Within r2SCAN, AuGa8 in I4/mmm is found to have an interband ε2 (0.5 eV) of 201, an interband ε2 (0.75 eV) of 148, an interband ε2 (1 eV) of 77, an interband ε2 (1.25 eV) of 56, an interband ε2 (1.5 eV) of 46 and an interband ε2 (2 eV) of 23.
Within r2SCAN, Mg5Pd2Au in Pbam is found to have a formation energy of -0.53 eV/atom.
Within r2SCAN, Cd3 Zr5 in P4/mmm, No. 123 is found to have a plasma frequency of 3.75 eV, a rms Fermi velocity of 3.83 ×10⁵ m/s, a resistivity times mean free path of 15.0 ×10⁻¹⁶ Ω m², a lowest plasma frequency of 2.26 eV, a highest plasma frequency of 4.30 eV and a resistivity times mean free path along best axis of 10.9 ×10⁻¹⁶ Ω m².
Fe2Pd9In in P4/mmm was studied in r2SCAN, where its mean Bader charge (Fe) equals 0.85 e, its mean Bader charge (Pd) equals -0.28 e and its mean Bader charge (In) equals 0.83 e.
Within r2SCAN, Ce3 Li3 Pa1 S8 in R3̄m, No. 166 is found to have an effective density of valence states at 300 K of 4.4e+20 per cm³, a distance to the next valence band of its spin of 0.35 eV and a distance to the valence top of the other spin of 2.31 eV.
Within r2SCAN, Ta2VMo in Fm-3m is found to have a unscreened plasma energy of free electrons of 5.09 eV, a lowest plasmon of 14.87 eV, a sunlight absorbed by an opaque piece of 39 %, a daylight through a 10 nm film of 24 % and a mean interband ε2 from 800 to 2500 nm of 46.
SrCu2 in C2/m was studied in r2SCAN, where its plasma frequency equals 4.37 eV, its rms Fermi velocity equals 5.75 ×10⁵ m/s, its resistivity times mean free path equals 15.7 ×10⁻¹⁶ Ω m², its lowest plasma frequency equals 3.18 eV, its highest plasma frequency equals 4.99 eV and its resistivity times mean free path along best axis equals 12.6 ×10⁻¹⁶ Ω m².
Na2LiBiMg2O6 in C2/m was studied in r²SCAN shifted to the HSE06 gap, where its refractive index at 589 nm (perpendicular to the ab plane) equals 1.84, its refractive index at 589 nm (along b) equals 1.91 and its refractive index at 589 nm (along a) equals 1.94.